First-principles data

ZrO$_2$:Si in the polar orthorhombic phase at 6.25% cation substitution, the dopants filling adjacent (010) cation planes in turn, fully relaxed Zr$_{30}$Si$_2$O$_{64}$ supercell, single-domain, x_1 along the long axis and x_3 along P, with P referenced to fluorite
functional: PBEsol
remark: not checked against measurements
piezoelectric modulus d$_{33}$: -4.5 pm/V
piezoelectric modulus d$_{31}$: -3.2 pm/V
piezoelectric modulus d$_{32}$: -2.3 pm/V
piezoelectric modulus d$_{15}$: -4.2 pm/V
piezoelectric modulus d$_{24}$: 12.7 pm/V
effective piezoelectric coefficient d33,f of a clamped film along c: -6.14 pm/V

polar orthorhombic (Pca21) HfO2 with Al on 6.25% of the cation sites, Ti on 3.12% of the cation sites and compensating vacancies on 1.56% of the O sites, stress-free, one quasi-random Hf29Al2TiO63 cell, single domain, axis 1 the long one and 3 along the polarization as counted from fluorite
functional: HSE06
remark: not checked against measurements; uncertain, as one strain is very soft
piezoelectric modulus d$_{33}$: -1.8 pm/V
piezoelectric modulus d$_{31}$: -9.1 pm/V
piezoelectric modulus d$_{32}$: -1.8 pm/V
piezoelectric modulus d$_{15}$: -10.2 pm/V
piezoelectric modulus d$_{24}$: 12.8 pm/V

Y-substituted wurtzite Al$_{0.75}$Sc$_{0.25}$N (2.08% cation-site substitution), no applied stress, one SQS realization with cell contents Al$_{35}$Sc$_{12}$YN$_{48}$, uniformly poled (one domain)
functional: r2SCAN
remark: the same calculation in r2SCAN+rVV10 missed its lab check
piezoelectric modulus d$_{33}$: 14.2 pm/V
piezoelectric modulus d$_{31}$: -5.3 pm/V
piezoelectric modulus d$_{15}$: -2.8 pm/V
effective piezoelectric coefficient d33,f of a clamped film along c: 8.73 pm/V

wurtzite GaN co-doped with Sr (25% of cation sites) and Sn (25% of cation sites), no applied stress, one SQS realization with cell contents Ga$_{24}$Sr$_{12}$Sn$_{12}$N$_{48}$, uniformly poled (one domain)
functional: HSE06
remark: the same calculation in r2SCAN+rVV10 missed its lab check
piezoelectric modulus d$_{33}$: 8.5 pm/V
piezoelectric modulus d$_{31}$: -3.8 pm/V
piezoelectric modulus d$_{15}$: -4.9 pm/V
effective piezoelectric coefficient d33,f of a clamped film along c: 5.21 pm/V

polar orthorhombic (Pca21) HfO2 with In on 6.25% of the cation sites and Nb on 6.25% of the cation sites, stress-free, one quasi-random Hf28In2Nb2O64 cell, single domain, axis 1 the long one and 3 along the polarization as counted from fluorite
functional: r²SCAN+rVV10
remark: not checked against measurements
piezoelectric modulus d$_{33}$: -2.0 pm/V
piezoelectric modulus d$_{31}$: -3.6 pm/V
piezoelectric modulus d$_{32}$: -1.6 pm/V
piezoelectric modulus d$_{15}$: -2.9 pm/V
piezoelectric modulus d$_{24}$: 6.9 pm/V
effective piezoelectric coefficient d33,f of a clamped film along c: -3.62 pm/V

wurtzite ZnO with Ti on 4.17% of the cation sites and compensating vacancies on 4.17% of the cation sites, stress-free, one quasi-random Zn44Ti2O48 cell, single domain
functional: r²SCAN+rVV10
remark: this method missed its lab check
piezoelectric modulus d$_{33}$: 16.0 pm/V
piezoelectric modulus d$_{31}$: -7.5 pm/V
piezoelectric modulus d$_{15}$: -14.0 pm/V
effective piezoelectric coefficient d33,f of a clamped film along c: 7.79 pm/V

polar orthorhombic (Pca21) ZrO2 with Se on 6.25% of the anion sites, stress-free, Zr32O60Se4 cell, single domain, axis 1 the long one and 3 along the polarization as counted from fluorite
functional: LDA
remark: not checked against measurements
piezoelectric modulus d$_{33}$: -7.7 pm/V
piezoelectric modulus d$_{31}$: 0.2 pm/V
piezoelectric modulus d$_{32}$: -0.6 pm/V
piezoelectric modulus d$_{15}$: -1.3 pm/V
piezoelectric modulus d$_{24}$: 5.5 pm/V
effective piezoelectric coefficient d33,f of a clamped film along c: -7.91 pm/V

polar orthorhombic (Pca21) ZrO$_2$ with Cd on 9.38% of the cation sites and compensating vacancies on 4.69% of the O sites, fully relaxed, one Zr$_{29}$Cd$_3$O$_{61}$ special quasirandom structure (SQS), single-domain, x_1 along the long axis and x_3 along P, with P referenced to fluorite
functional: PBEsol
remark: not checked against measurements; the polar phase is strongly distorted
piezoelectric modulus d$_{33}$: 1.8 pm/V
piezoelectric modulus d$_{31}$: 6.6 pm/V
piezoelectric modulus d$_{32}$: -5.2 pm/V
piezoelectric modulus d$_{15}$: 9.4 pm/V
piezoelectric modulus d$_{24}$: 15.0 pm/V
effective piezoelectric coefficient d33,f of a clamped film along c: 1.77 pm/V

ZrO$_2$ in the polar orthorhombic Pca2_1 structure with Y replacing 6.25% and Ge replacing 3.12% of the cations, charge-balanced by vacancies on 1.56% of the O sites, fully relaxed, one Zr$_{29}$Y$_2$GeO$_{63}$ special quasirandom structure (SQS), single-domain, x_1 along the long axis and x_3 along P, with P referenced to fluorite
functional: HSE06
remark: not checked against measurements; functionals disagree widely
piezoelectric modulus d$_{33}$: -0.3 pm/V
effective piezoelectric coefficient d33,f of a clamped film along c: -1.83 pm/V

wurtzite ZnO with Mg on 8.33% of the cation sites, stress-free, one quasi-random Zn44Mg4O48 cell, single domain
functional: LDA
remark: the same calculation in r2SCAN+rVV10 missed its lab check
piezoelectric modulus d$_{33}$: 12.2 pm/V
piezoelectric modulus d$_{31}$: -6.1 pm/V
piezoelectric modulus d$_{15}$: -13.6 pm/V
effective piezoelectric coefficient d33,f of a clamped film along c: 5.79 pm/V

polar orthorhombic (Pca21) Hf0.5Zr0.5O2 with Zn on 9.38% of the cation sites and compensating vacancies on 4.69% of the O sites, stress-free, one quasi-random Zr15Hf14Zn3O61 cell, single domain, axis 1 the long one and 3 along the polarization as counted from fluorite
functional: r2SCAN
remark: not checked against measurements; linear only in small strains
piezoelectric modulus d$_{33}$: -1.3 pm/V
piezoelectric modulus d$_{31}$: 0.3 pm/V
piezoelectric modulus d$_{32}$: -2.5 pm/V
piezoelectric modulus d$_{15}$: 2.1 pm/V
piezoelectric modulus d$_{24}$: 11.2 pm/V
effective piezoelectric coefficient d33,f of a clamped film along c: -2.11 pm/V

wurtzite AlN co-doped with Li (8.33% of cation sites) and Hf (16.7% of cation sites), no applied stress, one SQS realization with cell contents Al$_{36}$Hf$_8$Li$_4$N$_{48}$, uniformly poled (one domain)
functional: HSE06
remark: the same calculation in r2SCAN+rVV10 missed its lab check
piezoelectric modulus d$_{33}$: 16.9 pm/V
piezoelectric modulus d$_{31}$: -6.0 pm/V
piezoelectric modulus d$_{15}$: -3.7 pm/V
effective piezoelectric coefficient d33,f of a clamped film along c: 10.60 pm/V

wurtzite Ga0.75Sc0.25N with In on 4.17% of the cation sites, stress-free, one quasi-random Ga34Sc12In2N48 cell, single domain
functional: HSE06
remark: the same calculation in r2SCAN+rVV10 missed its lab check
piezoelectric modulus d$_{33}$: 8.4 pm/V
piezoelectric modulus d$_{31}$: -3.4 pm/V
piezoelectric modulus d$_{15}$: -3.2 pm/V
effective piezoelectric coefficient d33,f of a clamped film along c: 5.42 pm/V

ZrO$_2$ in the polar orthorhombic Pca2_1 structure with La replacing 12.5% and Ce replacing 6.25% of the cations, charge-balanced by vacancies on 3.12% of the O sites, fully relaxed, one Zr$_{26}$La$_4$Ce$_2$O$_{62}$ special quasirandom structure (SQS), single-domain, x_1 along the long axis and x_3 along P, with P referenced to fluorite
functional: r²SCAN+rVV10
remark: not checked against measurements; the polar phase is strongly distorted
piezoelectric modulus d$_{33}$: -1.4 pm/V
piezoelectric modulus d$_{31}$: 0.0 pm/V
piezoelectric modulus d$_{32}$: -1.4 pm/V
piezoelectric modulus d$_{15}$: 3.4 pm/V
piezoelectric modulus d$_{24}$: 8.4 pm/V
effective piezoelectric coefficient d33,f of a clamped film along c: -1.90 pm/V

polar orthorhombic (Pca21) Hf$_{0.5}$Zr$_{0.5}$O$_2$ with Y on 12.5% of the cation sites and compensating vacancies on 3.12% of the O sites, fully relaxed, one Hf$_{14}$Zr$_{14}$Y$_4$O$_{62}$ special quasirandom structure (SQS), single-domain, x_1 along the long axis and x_3 along P, with P referenced to fluorite
functional: LDA
remark: not checked against measurements; functionals disagree widely
piezoelectric modulus d$_{33}$: -1.9 pm/V
effective piezoelectric coefficient d33,f of a clamped film along c: -1.76 pm/V

Hf-substituted wurtzite Al$_{0.75}$Sc$_{0.25}$N (cation-site fraction 18.8%) with compensating cation vacancies (cation-site fraction 6.25%), no applied stress, one SQS realization with cell contents Al$_{24}$Sc$_{12}$Hf$_9$N$_{48}$, uniformly poled (one domain)
functional: r²SCAN+rVV10
remark: this method missed its lab check
piezoelectric modulus d$_{33}$: 62.4 pm/V
piezoelectric modulus d$_{31}$: -20.6 pm/V
piezoelectric modulus d$_{15}$: -0.2 pm/V
effective piezoelectric coefficient d33,f of a clamped film along c: 27.21 pm/V

wurtzite AlN co-doped with Be (4.17% of cation sites) and Zr (4.17% of cation sites), no applied stress, one SQS realization with cell contents Al$_{44}$Be$_2$Zr$_2$N$_{48}$, uniformly poled (one domain)
functional: PBEsol
remark: the same calculation in r2SCAN+rVV10 missed its lab check
piezoelectric modulus d$_{33}$: 7.5 pm/V
piezoelectric modulus d$_{31}$: -3.0 pm/V
piezoelectric modulus d$_{15}$: -3.1 pm/V
effective piezoelectric coefficient d33,f of a clamped film along c: 5.40 pm/V

wurtzite AlN with Be on 16.7% of the cation sites and Ge on 16.7% of the cation sites, stress-free, one quasi-random Al32Be8Ge8N48 cell, single domain
functional: LDA
remark: the same calculation in r2SCAN+rVV10 missed its lab check
piezoelectric modulus d$_{33}$: 4.6 pm/V
piezoelectric modulus d$_{31}$: -1.9 pm/V
piezoelectric modulus d$_{15}$: -2.7 pm/V
effective piezoelectric coefficient d33,f of a clamped film along c: 3.51 pm/V

wurtzite GaN co-doped with Ca (16.7% of cation sites) and Zr (16.7% of cation sites), no applied stress, one SQS realization with cell contents Ga$_{32}$Ca$_8$Zr$_8$N$_{48}$, uniformly poled (one domain)
functional: LDA
remark: the same calculation in r2SCAN+rVV10 missed its lab check
piezoelectric modulus d$_{33}$: 14.5 pm/V
piezoelectric modulus d$_{31}$: -6.3 pm/V
piezoelectric modulus d$_{15}$: -5.3 pm/V
effective piezoelectric coefficient d33,f of a clamped film along c: 7.57 pm/V

polar orthorhombic (Pca21) HfO2 with Al on 6.25% of the cation sites and F on 3.12% of the anion sites, stress-free, one quasi-random Hf30Al2O62F2 cell, single domain, axis 1 the long one and 3 along the polarization as counted from fluorite
functional: r²SCAN+rVV10
remark: not checked against measurements
piezoelectric modulus d$_{33}$: -2.7 pm/V
piezoelectric modulus d$_{31}$: -5.7 pm/V
piezoelectric modulus d$_{32}$: -0.5 pm/V
piezoelectric modulus d$_{15}$: -11.8 pm/V
piezoelectric modulus d$_{24}$: 8.7 pm/V
effective piezoelectric coefficient d33,f of a clamped film along c: -4.20 pm/V

polar orthorhombic (Pca21) Hf0.5Zr0.5O2 with Ge on 9.38% of the cation sites, stress-free, one quasi-random Zr15Hf14Ge3O64 cell, single domain, axis 1 the long one and 3 along the polarization as counted from fluorite
functional: PBEsol
remark: not checked against measurements; uncertain, as one strain is very soft
piezoelectric modulus d$_{33}$: -2.3 pm/V
piezoelectric modulus d$_{31}$: -7.2 pm/V
piezoelectric modulus d$_{32}$: -1.7 pm/V
piezoelectric modulus d$_{15}$: -9.1 pm/V
piezoelectric modulus d$_{24}$: 14.1 pm/V

HfO$_2$ in the polar orthorhombic Pca2_1 structure with Y replacing 6.25% and Sc replacing 6.25% of the cations, charge-balanced by vacancies on 3.12% of the O sites, fully relaxed, one Hf$_{28}$Y$_2$Sc$_2$O$_{62}$ special quasirandom structure (SQS), single-domain, x_1 along the long axis and x_3 along P, with P referenced to fluorite
functional: HSE06
remark: not checked against measurements
piezoelectric modulus d$_{33}$: -1.2 pm/V
piezoelectric modulus d$_{31}$: -2.2 pm/V
piezoelectric modulus d$_{32}$: -1.8 pm/V
piezoelectric modulus d$_{15}$: -1.5 pm/V
piezoelectric modulus d$_{24}$: 6.2 pm/V
effective piezoelectric coefficient d33,f of a clamped film along c: -2.33 pm/V

polar orthorhombic (Pca21) ZrO$_2$ with Al on 6.25% of the cation sites and compensating vacancies on 1.56% of the O sites, fully relaxed, one Zr$_{30}$Al$_2$O$_{63}$ special quasirandom structure (SQS), single-domain, x_1 along the long axis and x_3 along P, with P referenced to fluorite
functional: HSE06
remark: not checked against measurements; functionals disagree widely
piezoelectric modulus d$_{33}$: -0.7 pm/V
effective piezoelectric coefficient d33,f of a clamped film along c: -2.50 pm/V

wurtzite GaN co-doped with Sr (4.17% of cation sites) and Zr (4.17% of cation sites), no applied stress, one SQS realization with cell contents Ga$_{44}$Sr$_2$Zr$_2$N$_{48}$, uniformly poled (one domain)
functional: r²SCAN+rVV10
remark: this method missed its lab check
piezoelectric modulus d$_{33}$: 4.1 pm/V
piezoelectric modulus d$_{31}$: -1.9 pm/V
piezoelectric modulus d$_{15}$: -3.9 pm/V
effective piezoelectric coefficient d33,f of a clamped film along c: 2.90 pm/V

Hf$_{0.5}$Zr$_{0.5}$O$_2$ in the polar orthorhombic Pca2_1 structure with Al replacing 6.25% and Si replacing 3.12% of the cations, charge-balanced by vacancies on 1.56% of the O sites, fully relaxed, one Zr$_{15}$Hf$_{14}$Al$_2$SiO$_{63}$ special quasirandom structure (SQS), single-domain, x_1 along the long axis and x_3 along P, with P referenced to fluorite
functional: r²SCAN+rVV10
remark: not checked against measurements; the polar phase is strongly distorted; uncertain, as one strain is very soft
piezoelectric modulus d$_{33}$: -2.7 pm/V
piezoelectric modulus d$_{31}$: -5.0 pm/V
piezoelectric modulus d$_{32}$: -1.8 pm/V
piezoelectric modulus d$_{15}$: -12.5 pm/V
piezoelectric modulus d$_{24}$: 11.1 pm/V

substoichiometric polar Pca2_1 HfO$_2$ with uncompensated oxygen vacancies occupying 3.12% of the O sublattice, fully relaxed Hf$_{32}$O$_{62}$ supercell, single-domain, x_1 along the long axis and x_3 along P, with P referenced to fluorite
functional: HSE06
remark: not checked against measurements
piezoelectric modulus d$_{33}$: -2.5 pm/V
piezoelectric modulus d$_{31}$: -3.1 pm/V
piezoelectric modulus d$_{32}$: -1.4 pm/V
piezoelectric modulus d$_{15}$: -2.8 pm/V
piezoelectric modulus d$_{24}$: 5.6 pm/V
effective piezoelectric coefficient d33,f of a clamped film along c: -3.80 pm/V

HfO$_2$ in the polar orthorhombic Pca2_1 structure with Gd replacing 6.25% and Sc replacing 6.25% of the cations, charge-balanced by vacancies on 3.12% of the O sites, fully relaxed, one Hf$_{28}$Gd$_2$Sc$_2$O$_{62}$ special quasirandom structure (SQS), single-domain, x_1 along the long axis and x_3 along P, with P referenced to fluorite
functional: HSE06
remark: not checked against measurements
piezoelectric modulus d$_{33}$: -1.3 pm/V
piezoelectric modulus d$_{31}$: -2.4 pm/V
piezoelectric modulus d$_{32}$: -1.8 pm/V
piezoelectric modulus d$_{15}$: -1.9 pm/V
piezoelectric modulus d$_{24}$: 6.0 pm/V
effective piezoelectric coefficient d33,f of a clamped film along c: -2.59 pm/V

HfO$_2$:Zr in the polar orthorhombic phase at 75% cation substitution, the dopants filling adjacent (010) cation planes in turn, fully relaxed Zr$_{24}$Hf$_8$O$_{64}$ supercell, single-domain, x_1 along the long axis and x_3 along P, with P referenced to fluorite
functional: r²SCAN+rVV10
remark: not checked against measurements
piezoelectric modulus d$_{33}$: -2.6 pm/V
piezoelectric modulus d$_{31}$: -2.4 pm/V
piezoelectric modulus d$_{32}$: -2.7 pm/V
piezoelectric modulus d$_{15}$: -2.7 pm/V
piezoelectric modulus d$_{24}$: 7.8 pm/V
effective piezoelectric coefficient d33,f of a clamped film along c: -4.20 pm/V

wurtzite AlN with Lu on 41.7% of the cation sites, stress-free, one quasi-random Al28Lu20N48 cell, single domain
functional: PBEsol
remark: the same calculation in r2SCAN+rVV10 missed its lab check
piezoelectric modulus d$_{33}$: 29.6 pm/V
piezoelectric modulus d$_{31}$: -11.7 pm/V
piezoelectric modulus d$_{15}$: -3.6 pm/V
effective piezoelectric coefficient d33,f of a clamped film along c: 13.20 pm/V

wurtzite Ga0.75Sc0.25N with Gd on 2.08% of the cation sites, stress-free, one quasi-random Ga35Sc12GdN48 cell, single domain
functional: LDA
remark: the same calculation in r2SCAN+rVV10 missed its lab check
piezoelectric modulus d$_{33}$: 10.5 pm/V
piezoelectric modulus d$_{31}$: -4.2 pm/V
piezoelectric modulus d$_{15}$: -4.0 pm/V
effective piezoelectric coefficient d33,f of a clamped film along c: 6.40 pm/V

wurtzite AlN co-doped with Zn (16.7% of cation sites) and Si (16.7% of cation sites), no applied stress, one SQS realization with cell contents Al$_{32}$Zn$_8$Si$_8$N$_{48}$, uniformly poled (one domain)
functional: HSE06
remark: the same calculation in r2SCAN+rVV10 missed its lab check
piezoelectric modulus d$_{33}$: 4.2 pm/V
piezoelectric modulus d$_{31}$: -1.9 pm/V
piezoelectric modulus d$_{15}$: -2.8 pm/V
effective piezoelectric coefficient d33,f of a clamped film along c: 3.14 pm/V

wurtzite Ga0.75Sc0.25N with Y on 2.08% of the cation sites, stress-free, one quasi-random Ga35Sc12YN48 cell, single domain
functional: r2SCAN
remark: the same calculation in r2SCAN+rVV10 missed its lab check
piezoelectric modulus d$_{33}$: 9.1 pm/V
piezoelectric modulus d$_{31}$: -3.7 pm/V
piezoelectric modulus d$_{15}$: -3.4 pm/V
effective piezoelectric coefficient d33,f of a clamped film along c: 5.82 pm/V